First-principles data

1. rhombohedral InCuTe$_{2}$ [R3m, #160]: TM density of states within about 0.2 eV of the Fermi level 0.109 states/eV per atom
2. monoclinic SnHf$_{2}$S$_{4}$TeSe [Cm, #8], shear strain of +2.25% between the [100] and [010] directions: r2SCAN+D3(BJ) density of states within about 0.2 eV of the Fermi level 0.225 states/eV per atom, shear stress 0.245 GPa
3. rhombohedral AgLa$_{2}$C [R-3m, #166]: WC density of states within about 0.2 eV of the Fermi level 0.707 states/eV per atom, mean Fermi velocity 3.140 10⁵ m/s
4. tetragonal GaRu$_{2}$Y$_{3}$ [P4/mmm, #123]: HSE06 density of states within about 0.2 eV of the Fermi level 0.392 states/eV per atom
5. SrNi2Cu3 [P6/mmm]: PBEsol (remark: doubtful) density of states within about 0.2 eV of the Fermi level 0.535 states/eV per atom
6. tetragonal CoTi$_{2}$ [I4/mmm, #139], at a pressure of 8 GPa: HISS density of states within about 0.2 eV of the Fermi level 0.465 states/eV per atom, spin polarisation near the Fermi level 21.16 %, largest spin moment on one atom 1.638 μB
7. monoclinic HgCu$_{2}$SiSeTe$_{3}$ [Cm, #8]: BEEF-vdW density of states within about 0.2 eV of the Fermi level 0.045 states/eV per atom
8. LiZrSe2 [P-3m1], -1.5% uniaxial strain along [0001]: r2SCAN+SOC density of states within about 0.2 eV of the Fermi level 0.410 states/eV per atom, mean Fermi velocity 5.124 10⁵ m/s, energy relative to the unstrained cell 1.266 meV/atom, uniaxial stress, positive in tension -1.351 GPa
9. orthorhombic In$_{5}$Ge [Cmmm, #65], same cell size and shape as In$_{5}$Sn: BEEF-vdW density of states within about 0.2 eV of the Fermi level 0.540 states/eV per atom
10. cubic CuMoNbTi [F-43m, #216], biaxially strained by -0.5% in the (001) plane: HSE06 density of states within about 0.2 eV of the Fermi level 0.756 states/eV per atom, mean Fermi velocity 4.154 10⁵ m/s, energy relative to the unstrained cell 0.336 meV/atom, mean in-plane stress, positive in tension -0.890 GPa
11. tetragonal Ru$_{2}$NbZr [P4/mmm, #123]: SCAN+rVV10 density of states within about 0.2 eV of the Fermi level 0.918 states/eV per atom, mean Fermi velocity 2.880 10⁵ m/s
12. orthorhombic PdFrS$_{2}$ [Cmcm, #63]: HSE06 density of states within about 0.2 eV of the Fermi level 0.632 states/eV per atom
13. rhombohedral GaRuSr$_{2}$ [R3m, #160], biaxially strained by +1.5% in the (0001) plane: r2SCAN+rVV10 density of states within about 0.2 eV of the Fermi level 0.807 states/eV per atom, mean Fermi velocity 3.791 10⁵ m/s, energy relative to the unstrained cell 5.008 meV/atom, mean in-plane stress, positive in tension 1.603 GPa
14. orthorhombic AlAgTe$_{2}$ [Pmn2$_{1}$, #31], biaxially strained by +0.8% in the (100) plane: rev-vdW-DF2 density of states within about 0.2 eV of the Fermi level 0.033 states/eV per atom, energy relative to the unstrained cell 0.819 meV/atom, mean in-plane stress, positive in tension 0.521 GPa
15. orthorhombic V$_{2}$B$_{3}$ [Cmcm, #63], +3% strain applied along the [100] axis: AM05 density of states within about 0.2 eV of the Fermi level 0.416 states/eV per atom
16. TaAgZnIn [P4mm], on the lattice of ZrAgZnIn: PBEsol density of states within about 0.2 eV of the Fermi level 0.352 states/eV per atom, mean Fermi velocity 5.044 10⁵ m/s
17. orthorhombic AlIrCoTi [Pmmm, #47], same cell size and shape as TiCoNiAl: r²SCAN density of states within about 0.2 eV of the Fermi level 0.312 states/eV per atom, mean Fermi velocity 4.379 10⁵ m/s, spin polarisation near the Fermi level 82.19 %, largest spin moment on one atom 1.148 μB, Drude plasma energy (mean over directions) 4.028 eV, resistivity times mean free path, ρλ (mean over directions) 16.59 10⁻¹⁶ Ω m²
18. orthorhombic TaMoGe2Si2 [Amm2, no. 38]: LDA density of states within about 0.2 eV of the Fermi level 0.286 states/eV per atom
19. trigonal NbSi$_{2}$C$_{3}$ [P3m1, #156]: EV93 density of states within about 0.2 eV of the Fermi level 0.477 states/eV per atom, Drude plasma energy (mean over directions) 2.755 eV, Drude plasma energy (in the basal plane) 2.864 eV, Drude plasma energy (along c) 2.523 eV, resistivity times mean free path, ρλ (mean over directions) 16.09 10⁻¹⁶ Ω m², resistivity times mean free path, ρλ (in the basal plane) 15.40 10⁻¹⁶ Ω m²
20. rhombohedral W$_{5}$Ta$_{2}$ [R-3m, #166]: PBEsol density of states within about 0.2 eV of the Fermi level 0.372 states/eV per atom, shear modulus (Hill average) 128.7 GPa, Young's modulus (Hill average) 336.2 GPa, elastic constant C11 459.2 GPa, elastic constant C12 201.8 GPa, elastic constant C13 210.7 GPa
21. cubic Cu$_{4}$PtNb [F-43m, #216], biaxially strained by +0.8% in the (110) plane: r²SCAN density of states within about 0.2 eV of the Fermi level 0.576 states/eV per atom, energy relative to the unstrained cell 1.763 meV/atom, mean in-plane stress, positive in tension 2.705 GPa
22. V3WGa2C2 [P3m1]: LDA density of states within about 0.2 eV of the Fermi level 0.581 states/eV per atom
23. tetragonal Sn$_{2}$CuCa$_{3}$ [P4/mmm, #123]: BEEF-vdW density of states within about 0.2 eV of the Fermi level 0.484 states/eV per atom
24. tetragonal Hg$_{2}$GeSiBi$_{4}$ [I-4, #82]: rev-vdW-DF2 density of states within about 0.2 eV of the Fermi level 0.205 states/eV per atom
25. Nb2Os [P-3m1]: SCAN density of states within about 0.2 eV of the Fermi level 0.372 states/eV per atom
26. fluorite-type NiSi$_{2}$, biaxially strained by -0.75% in the (110) plane: HSE06 density of states within about 0.2 eV of the Fermi level 0.236 states/eV per atom, mean Fermi velocity 7.486 10⁵ m/s, energy relative to the unstrained cell 0.784 meV/atom, mean in-plane stress, positive in tension -1.458 GPa
27. rhombohedral Al$_{2}$Ga$_{3}$N$_{4}$P [R3m, #160]: v2-sregTM density of states within about 0.2 eV of the Fermi level 0.071 states/eV per atom
28. monoclinic Bi$_{3}$AuNi [P2$_{1}$/m, #11], shear strain of +4.5% between the [010] and [001] directions: r²SCAN density of states within about 0.2 eV of the Fermi level 0.424 states/eV per atom, energy relative to the unstrained cell 1.421 meV/atom, shear stress 0.460 GPa
29. orthorhombic NiP [Cmcm, #63], same cell size and shape as MoP: r²SCAN density of states within about 0.2 eV of the Fermi level 0.482 states/eV per atom, mean Fermi velocity 5.230 10⁵ m/s
30. tetragonal HfGeS [P4/nmm, #129]: LDA density of states within about 0.2 eV of the Fermi level 0.151 states/eV per atom
31. orthorhombic MoTi$_{2}$Si$_{6}$ [C222, #21]: HSE06 density of states within about 0.2 eV of the Fermi level 0.225 states/eV per atom
32. tetragonal Cu$_{2}$Nb$_{3}$ [I4/mmm, #139], at a pressure of 4 GPa: PBEsol+SOC density of states within about 0.2 eV of the Fermi level 0.620 states/eV per atom